DFT results

Within revPBE, a neutral In-on-P antisite in In2PAs (P-4m2) (32-atom cell, from the pure elements) (remark: doubtful: it includes the strain energy of another functional's geometry) is found to have a formation energy of 2.30 eV.
Within WC, Ag(Li) (q = 0) (4-fold site) in monoclinic LiAgSe (P2_1, monoclinic) (24-site supercell, all Δμ = 0 relative to the elemental phases) (remark: doubtful: it includes the strain energy of another functional's geometry) is found to have a formation energy of 1.77 eV.
Within MACE-MPA-0 (machine-learned potential), v(O) (q = 0) (site 1 of 6) in orthorhombic Hf3ZrO8 (Amm2, orthorhombic) (24-site supercell, all Δμ = 0 relative to the elemental phases) is found to have a formation energy of 5.60 eV.
In(Al) (q = 0) (site 1 of 3) in triclinic In2Al3Sb5 (P1, triclinic) (30-site supercell, all Δμ = 0 relative to the elemental phases) was studied in LDA (remark: doubtful: it includes the strain energy of another functional's geometry), where its formation energy equals -0.06 eV.
Within r2SCAN, Pt(Al) (q = 0) (10-fold site) in rhombohedral PtCuAl4 (R-3m, rhombohedral) (24-site supercell, all Δμ = 0 relative to the elemental phases) (remark: doubtful: a label or description may not fit the structure that was computed) is found to have a formation energy of -0.08 eV.
Within r²SCAN+D3(BJ), v(S) (q = 0) (next to 3 Ga) in trigonal InGa3Se2S2 (P3m1, trigonal) (32-site supercell, all Δμ = 0 relative to the elemental phases) is found to have a formation energy of 3.76 eV.
Nb(Ti) (q = 0) in monoclinic TiNb2TaC4 (P2/m, monoclinic) (32-site supercell, all Δμ = 0 relative to the elemental phases) was studied in PBEsol, where its formation energy equals 0.79 eV.
Within LDA, v(Na) (q = 0) in NaCl (sodium chloride) (supercell of 32 atoms, under sodium-rich conditions) (remark: doubtful: it includes the strain energy of another functional's geometry) is found to have a formation energy of 5.20 eV.
S(i) (q = 0) in trigonal Mo2STe3 (P3m1, trigonal) (24-site supercell, all Δμ = 0 relative to the elemental phases) was studied in MACE-MPA-0 (machine-learned potential) (remark: doubtful: it includes the strain energy of another functional's geometry), where its formation energy equals 1.56 eV.
Within PBE, Mo(Ga) (q = 0) in A15 Mo3Ga (supercell of 32 atoms, under molybdenum-rich conditions) is found to have a formation energy of 0.76 eV.
Si(Ir) (q = 0) (site 2 of 2) in orthorhombic ZrTaIr2Si2 (Pmn2_1, orthorhombic) (24-site supercell, all Δμ = 0 relative to the elemental phases) was studied in PBEsol, where its formation energy equals 1.85 eV.
V(Sc) (q = 0) (site 2 of 3) in trigonal YSc5N6 (P-3m1, trigonal) (36-site supercell, all Δμ = 0 relative to the elemental phases) was studied in MACE-MPA-0 (machine-learned potential), where its formation energy equals 8.08 eV.
A neutral F vacancy in BaZnBO3F (P-6) (28-atom cell, from the pure elements) was studied in PBE, where its formation energy equals 5.35 eV.
Within AM05, v(Mn) (q = 0) in cubic Sc2MnSe4 (Fd-3m, cubic) (28-site supercell, all Δμ = 0 relative to the elemental phases) (remark: doubtful: it includes the strain energy of another functional's geometry) is found to have a formation energy of 1.38 eV.
O(i) (q = 0) in orthorhombic Hg2GeO4 (Fddd, orthorhombic) (28-site supercell, all Δμ = 0 relative to the elemental phases) was studied in LDA (remark: doubtful: it includes the strain energy of another functional's geometry), where its formation energy equals 0.87 eV.
Within LAK, Se(Te) (q = 0) in rhombohedral GeSb2Se2Te2 (R-3m, rhombohedral) (28-site supercell, all Δμ = 0 relative to the elemental phases) (remark: doubtful: it includes the strain energy of another functional's geometry) is found to have a formation energy of -0.17 eV.